Compound & Symmetry & Case & Functional & Surface energy per unit area [J/m^2] \\
\hline
Ti3CoZn2(101) surface & P4/mmm & 11.5 Å film & MACE-MPA-0 (machine-learned potential) & 1.71 \\